Simulation summary

r²SCAN ΔSCF on r²SCAN+rVV10 geometries run on (2×1)-reconstructed Si(100) surface with one Si–NH2 and one Si–H per dimer, all Si–NH2 on the same side of the row, O atom (in ClMoO2; bonded to Mo; one of 2 alike) of the adsorbed product of the step N-H* + MoO2Cl2 → N-MoO2Cl* + HCl, adsorption density 0.85 nm⁻² (remark: its lab check passed, but had no case like this; the product may have lower forms; less sure, as electrons probably drifted into a level that the hole pulls down) finished: binding energy E_b of the oxygen 1s level with respect to the vacuum level of the surface without adsorbates (calibrated to one measured line) = 535.03 eV
r²SCAN ΔSCF on r²SCAN+rVV10 geometries run on α-cristobalite SiO2(101) surface with 4.9 NH2 groups per nm², surface O atom (bonded to 2 Si; 1.9 Å below the surface's top heavy atom; one of 20 alike) (remark: its lab check passed, but had no case like this; one of several forms of this termination; the surface is metastable, as it has a lower form) finished: vacuum-referenced O 1s core-level binding energy calibrated against one experimental peak = 536.37 eV, XPS chemical shift of O 1s from the substrate component = 0.02 eV, initial-state term of ΔE_B(O 1s) relative to the substrate line = -0.02 eV, final-state component of the O 1s CLS (referenced to the substrate line) = 0.04 eV